Simulation summary

| Crystal | Symmetry | Theory | Reflectivity at 450 nm [%] | Reflectivity at 550 nm [%] | Reflectivity at 633 nm [%] | Reflectivity at 650 nm [%] |
|---|---|---|---|---|---|---|
| La2Rh4Sn3Ge | P-4m2 | r²SCAN | 45 | 49 | 47 | 47 |